Calculated properties

At the ωB97M-V/C-PCM//B3LYP-D4 level, V-O bond breaking by OH⁻(aq) in V₂O₅ modeled as a VO(OH)₂-OVO(OH)₂ cluster (reactants plus 3 explicit H2O, etchant conc. 1 M, hydrolysis route) (remark: this method missed its lab check; the change with temperature is unreliable; the metal has fewer neighbors than in many solids, so may react far more easily than its film; the metal may hold too few waters; ωB97M-V's barriers on metals are below measured ones; forms with a further bridge, which can be much lower, were left out) shows a log₁₀(k_TST/s⁻¹) per bond (80 °C, [etchant] = 1 M) of 7.7.

At the r2SCAN+rVV10 level, W(CO)₆ on amorphous Si₃N₄ (4.3 NH₂ and 4.3 NH per nm²) (0.86 intact molecules per nm²) (remark: one small patch, and a learned potential made the glass; the surface is metastable, as it has a lower form; at best metastable, as a reacted form is lower in r2SCAN+rVV10) shows a net atoms-in-molecules (Bader) charge on the adsorbate of -0.04 e and an adsorption-induced change in vacuum level, ΔE_vac of 0.30 eV.

At the r2SCAN on r2SCAN+rVV10 geometries level, a C atom (in a molecule with no bond to the surface; bonded to 3 H and N; one of 6 alike) of intact adsorbed SiH(NMe2)3 on α-cristobalite SiO₂(101) surface with 4.9 single silanol groups per nm² (adsorption density 0.61 nm⁻²) shows a ground-state q_Bader(C) of 0.42 e, a final-state Bader charge of C, including the core-hole charge of -0.74 e, an extra electrons in the adsorbate's Bader volumes with the core hole relative to the ground state (overestimate of charge transfer) of 0.05 and a full span of initial-state C 1s XPS shifts within the set of like atoms (highest − lowest) of 0.30 eV.

At the optB88-vdW//rev-vdW-DF2 level, cyclo[C(CHC)CHCHCHCH] adsorbed on Rh(111) precovered with 3.0 I per nm² (surface cell area 1.01 nm²) (remark: the same calculation in rev-vdW-DF2 missed its lab check on clean surfaces) shows a formation energy referenced to gas-phase CH₄ and H₂ of 6.64 eV and an E_ads − E_ads(clean surface), positive if weaker of 0.42 eV.